Pd (Fm-3m)
functional: revPBE
site-resolved spin magnetic moment of Pd: 0.28 Bohr magnetons